Calculated properties

1. hexagonal La2O3, C at the O position, overall spin moment 1 μB when the defect charge is +5, 0 μB when it is +4, metastable arrangement when it is +4: HSE06 (remark: one charge is never the lowest (negative U); an unsure charge correction; the host also self-traps holes; such barriers missed their lab check, and real ones can be far lower) hole capture barrier Eb (classical, CCD, initial charge state q = +4) 0.11 eV, hole capture barrier from Marcus theory (initial charge state +4) 0.14 eV
2. zinc-blende GaAs (F-43m), Be on Ga's site next to a vacancy of Ga, net spin 2 μB at charge -2 and 1 μB at charge -3: r2SCAN (remark: the pair isn't bound at some charges; from an extrapolated curve; such barriers missed their lab check, and real ones can be far lower) hole capture barrier Eb (classical, CCD, initial charge state q = -3) 0.86 eV
3. beta-Ga2O3, C–vacancy defect pair (C_O–V_O), O sites: CN = 3 to Ga, d_avg = 1.91 Å, and CN = 4 to Ga, d_avg = 2.01 Å, M = 0 μB (q = +2), 1 μB (q = +1), metastable at q = +2: HSE06 (remark: one charge is never the lowest (negative U); the host also self-traps holes; such barriers missed their lab check, and real ones can be far lower) hole capture barrier Eb (classical, CCD, initial charge state q = +1) 0.22 eV, hole capture barrier from Marcus theory (initial charge state +1) 0.19 eV
4. GaP, Rh at the Ga position, total magnetic moment 3 μB for q = -1 and 2 μB for q = -2: HSE06 (remark: from an extrapolated curve; such barriers missed their lab check, and real ones can be far lower) classical thermal barrier for electron capture from the 1D configuration-coordinate model, starting charge state -1 0.10 eV
5. zinc-blende InP (F-43m), Ag on In's site, net spin 2 μB at charge 0 and 1 μB at charge -1: DD-r2SCAN (remark: from an extrapolated curve; such barriers missed their lab check, and real ones can be far lower) classical thermal barrier for electron capture from the 1D configuration-coordinate model, starting charge state 0 1.85 eV, hole capture barrier Eb (classical, CCD, initial charge state q = -1) 0.27 eV
6. GaInO4Zn (P2/m), Hf–W defect pair (Hf_In–W_In), ordered cation arrangement, In site with 6 O at 2.19 Å average plus In site with 6 O at 2.19 Å average, magnetization 1 μB in charge state +3, 2 μB in charge state +2, metastable geometry in charge state +2: r2SCAN (remark: the pair isn't bound at some charges; such barriers missed their lab check, and real ones can be far lower) hole capture barrier Eb (classical, CCD, initial charge state q = +2) 0.30 eV
7. m-HfO2, vacancy–H defect pair (V_O–H_i), O site type: 3 × Hf at mean 2.08 Å, spin polarization 1 μB at q = +2 and 0 μB at q = +1, metastable minimum used for q = +1: HSE06 (remark: one charge is never the lowest (negative U); the pair isn't bound at some charges; such barriers missed their lab check, and real ones can be far lower) classical thermal barrier for electron capture from the 1D configuration-coordinate model, starting charge state +2 0.16 eV, Marcus barrier for electron capture in charge state +2 0.11 eV
8. rutile O2Sn (P4_2/mnm), Ga at the Sn position, total magnetic moment 1 μB for q = 0 and 0 μB for q = -1: HSE06 (remark: the carrier changes its orbital on the way; such barriers missed their lab check, and real ones can be far lower) classical thermal barrier for electron capture from the 1D configuration-coordinate model, starting charge state 0 0.16 eV
9. hafnon (HfO4Si), Ti at the Hf position, total magnetic moment 0 μB for q = 0 and 1 μB for q = -1: HISS (remark: such barriers missed their lab check, and real ones can be far lower) classical thermal barrier for electron capture from the 1D configuration-coordinate model, starting charge state 0 2.43 eV, hole capture barrier Eb (classical, CCD, initial charge state q = -1) 2.21 eV, hole capture barrier from Marcus theory (initial charge state -1) 1.95 eV
10. GaN, Cd–Mg defect pair (Cd_Ga–Mg_Ga), total magnetic moment 2 μB for q = 0 and 1 μB for q = -1: HISS (remark: from an extrapolated curve; such barriers missed their lab check, and real ones can be far lower) hole capture barrier Eb (classical, CCD, initial charge state q = -1) 0.01 eV
11. diamond cubic Si (Fd-3m), Bi on Si's site next to Pt on Si's site, net spin 1 μB at charge 0 and 0 μB at charge -1, in a metastable form at charge -1: r2SCAN (remark: the spin is unsure; from an extrapolated curve; such barriers missed their lab check, and real ones can be far lower) hole capture barrier Eb (classical, CCD, initial charge state q = -1) 1.68 eV
12. Cu2O (Pn-3m), interstitial H atom, overall spin moment 1 μB when the defect charge is 0, 0 μB when it is -1, metastable arrangement when it is -1: DD-r2SCAN (remark: such barriers missed their lab check, and real ones can be far lower) classical thermal barrier for electron capture from the 1D configuration-coordinate model, starting charge state 0 0.16 eV, Marcus barrier for electron capture in charge state 0 0.11 eV
13. bixbyite In2O3 (Ia-3), Ag at the In position, on In bonded to 6 O at 2.18 Å on average, magnetization 0 μB per cell at charge +2 and 1 μB per cell at charge +1: DD-r2SCAN (remark: a lower electronic state was found; the host also self-traps holes; such barriers missed their lab check, and real ones can be far lower) hole capture barrier Eb (classical, CCD, initial charge state q = +1) 0.00 eV, hole capture barrier from Marcus theory (initial charge state +1) 0.01 eV
14. zinc-blende SZn (F-43m), Ge at the Zn position, total magnetic moment 1 μB for q = +1 and 0 μB for q = 0: r2SCAN (remark: from an extrapolated curve; such barriers missed their lab check, and real ones can be far lower) classical thermal barrier for electron capture from the 1D configuration-coordinate model, starting charge state +1 0.36 eV
15. zinc-blende CSi, Co at the Si position, overall spin moment 3 μB when the defect charge is 0, 4 μB when it is -1, metastable arrangement when it is 0: DD-r2SCAN (remark: the spin is unsure; from an extrapolated curve; such barriers missed their lab check, and real ones can be far lower) hole capture barrier Eb (classical, CCD, initial charge state q = -1) 0.78 eV
16. rutile GeO2 (P4_2/mnm), vanadium at the Ge position, total magnetic moment 0 μB for q = +1 and 1 μB for q = 0: DD-r2SCAN (remark: such barriers missed their lab check, and real ones can be far lower) classical thermal barrier for electron capture from the 1D configuration-coordinate model, starting charge state +1 1.37 eV, Marcus barrier for electron capture in charge state +1 2.08 eV, hole capture barrier Eb (classical, CCD, initial charge state q = 0) 0.01 eV, hole capture barrier from Marcus theory (initial charge state 0) 0.00 eV
17. c-BN, N on the B site, overall spin moment 1 μB when the defect charge is -1, 0 μB when it is -2, metastable arrangement when it is -2: HSE06 (remark: such barriers missed their lab check, and real ones can be far lower) classical thermal barrier for electron capture from the 1D configuration-coordinate model, starting charge state -1 0.07 eV, Marcus barrier for electron capture in charge state -1 0.06 eV
18. rutile O2Ti, Ta at the Ti position, total magnetic moment 0 μB for q = +1 and 1 μB for q = 0: HISS (remark: the carrier changes its orbital on the way; depends on the cell's size; the host also self-traps holes; such barriers missed their lab check, and real ones can be far lower) hole capture barrier Eb (classical, CCD, initial charge state q = 0) 1.31 eV, hole capture barrier from Marcus theory (initial charge state 0) 1.40 eV
19. MgO, Cu at the Mg position, total magnetic moment 1 μB for q = 0 and 0 μB for q = -1: HSE06 (remark: from an extrapolated curve; such barriers missed their lab check, and real ones can be far lower) hole capture barrier Eb (classical, CCD, initial charge state q = -1) 1.16 eV
20. wurtzite AlN (P63mc), interstitial O, net spin 1 μB at charge +1 and 0 μB at charge 0: r2SCAN (remark: the same atoms are lower as another defect; such barriers missed their lab check, and real ones can be far lower) hole capture barrier Eb (classical, CCD, initial charge state q = 0) 0.13 eV
21. zinc-blende GeSi, Ga–vacancy defect pair (Ga_Si–V_Ge), chemically ordered alloy, total spin moment of 1 μ_B in the 0 charge state and 2 μ_B in the -1 charge state: HISS (remark: the same atoms are lower as another defect; the spin is unsure; the carrier changes its orbital on the way; from an extrapolated curve; such barriers missed their lab check, and real ones can be far lower) classical thermal barrier for electron capture from the 1D configuration-coordinate model, starting charge state 0 0.41 eV, hole capture barrier Eb (classical, CCD, initial charge state q = -1) 0.29 eV
22. corundum (Al2O3), Te at the O position, overall spin moment 1 μB when the defect charge is +3, 0 μB when it is +2, metastable arrangement when it is +2: HISS (remark: one charge is never the lowest (negative U); from an extrapolated curve; such barriers missed their lab check, and real ones can be far lower) hole capture barrier Eb (classical, CCD, initial charge state q = +2) 1.18 eV
23. alpha-quartz SiO2 (P3221), Ag on Si's site, net spin 1 μB at charge -2 and 0 μB at charge -3, in a metastable form at charge -2: HSE06 (remark: an unsure charge correction; one vibration describes it poorly; such barriers missed their lab check, and real ones can be far lower) classical thermal barrier for electron capture from the 1D configuration-coordinate model, starting charge state -2 0.15 eV, Marcus barrier for electron capture in charge state -2 0.03 eV